Calculated properties

crystal  case  functional  remark  log10 of the forward rate constant in s⁻¹ (200 °C)  log10 of the forward rate constant in s⁻¹ (300 °C)  log10 of the forward rate constant in s⁻¹ (400 °C)  log10 of the backward rate constant in s⁻¹ (300 °C, per site at unit coverages)
Ru(10-15): cyclo[C(CH<sub>2</sub>CH<sub>2</sub>)CH(O)CHCHCHCH]* → cyclo[C(CHCH<sub>2</sub>)CH(O)CHCHCHCH]* + H*  -  harmonic transition-state theory on rev-vdW-DF2  this method missed its lab check on barriers  11.1  11.4  11.7  4.7
the reaction Al(acac)* → Al* + acac* on Mo(110)  acac: acetylacetonate  harmonic transition-state theory on r²SCAN+rVV10//rev-vdW-DF2  the same calculation in rev-vdW-DF2 missed its lab check on barriers; DFT didn't follow the whole path  3.8  5.5  6.7  7.2
Ir(211): cyclo[CH<sub>2</sub>CH<sub>2</sub>CH<sub>2</sub>CH<sub>2</sub>CH<sub>2</sub>CH<sub>2</sub>CH<sub>2</sub>CH]* → cyclo[CH<sub>2</sub>CH<sub>2</sub>CH<sub>2</sub>CH<sub>2</sub>CH<sub>2</sub>CH<sub>2</sub>CHCH]* + H*  -  harmonic transition-state theory on RPBE//rev-vdW-DF2  -  12.5  12.7  12.8  3.0
the reaction Rh(CH2CHCH2)* → Rh* + CH2CHCH2* on Rh(211)  -  harmonic transition-state theory on r²SCAN+rVV10//rev-vdW-DF2  the same calculation in rev-vdW-DF2 missed its lab check on barriers; no saddle was found on the path; the slab's lower magnetic state isn't used  12.2  12.5  12.7  11.5